First-principles data

With HSE06, we obtain for magnesium palladium telluride (MgPdTe) [F4̄3m, No. 216] (temperature: 300) (remark: without scattering by electrons; metallic, and in good metals electrons carry most of the heat; the lattice part leaves out scattering by electrons, so may be too high) a HSE06 BTE lattice thermal conductivity κL in the best-conducting direction at 300 K of 4.89 W/m·K, a κL,avg (300 K, isotopically pure, BTE, HSE06) of 4.96 W/m·K, an aa component of the lattice thermal conductivity tensor at 300 K (phonon Boltzmann equation, DFT-HSE06) of 4.89 W/m·K, a HSE06-BTE κl ∥ b at 300 K of 4.89 W/m·K and a c-axis lattice thermal conductivity at 300 K from the Boltzmann transport equation with HSE06 of 4.89 W/m·K.
Calculations on zinc blende ZnTe with r2SCAN yield an ion-clamped dielectric constant (r²SCAN) of 7.85. As measured, it has an electronic permittivity of 7.3 (zincblende).
Calculations on lanthanum monogermanide [Cmcm, No. 63] with PBEsol yield a modulus of elasticity in shear of 39 GPa and a modulus of elasticity of 98 GPa.
Calculations on Co4Ga3Ge [Im-3m] with r2SCAN yield a crystallographic density Dx of 9.17 g/cc, a decomposition energy (negative if stable) of 45 meV atom⁻¹, a cohesion energy of 4.04 eV atom⁻¹ and a density of states at the Fermi energy of 0.25 per eV per atom.
Calculations on a (302̄)-oriented surface of MgNiAl₃ intermetallic [P2₁/m, No. 11] (NM calculation) with r2SCAN yield a surface energy of 1.3 J/m².
Calculations on Hf2Zr3Ge2Sb2 [Cmcm] with r²SCAN+rVV10 yield a hardening of the highest Raman-active phonon for 1% linear compression of 11.6 cm^-1.
Calculations on Zr₂Zn₂In intermetallic [Cmmm, No. 65] with r2SCAN yield a modulus of elasticity in shear of 66 GPa and a modulus of elasticity of 164 GPa.
With strained cells' stresses (r²SCAN), we obtain for BeMgSi₂P₄ [I4̄, No. 82] an input longitudinal modulus for the AMSET calculation of 158 GPa.
With rev-vdW-DF2, we obtain for sodium gold arsenide (Na₂AuAs) [Cmcm, No. 63] a theoretical bandgap energy of 0.4 eV.
Calculations on a (100)-oriented surface of GdPd₅Al₂ intermetallic [I4/mmm, No. 139] with r2SCAN yield a workfunction of 4.3 eV.
With r2SCAN, we obtain for Sc6SbSe3 [P21/m] a net spin moment of 0.0 μ_B/atom.
With r²SCAN, for the best-conducting or the mean polarisation, we obtain for Sc₃MgRu₂ intermetallic [P4/mmm, No. 123] (remark: above a zero of ε1 at 2.36 eV that is too damped to count) a lowest plasmon excitation energy (polarization-averaged or polarized along the best-conducting direction) of 11.73 eV.